Calculated properties

compound; symmetry; functional; net spin moment [Bohr magnetons per atom]
Ni7FeGe8Te8O48; P-3; r²SCAN+U; 0.0
Sb2Po3; R-3m, rhombohedral; r²SCAN+D4; 0.0
wurtzite AlAs; P63mc; HSE; 0.0
Zr2Ta; P-3m1, trigonal; r²SCAN; 0.0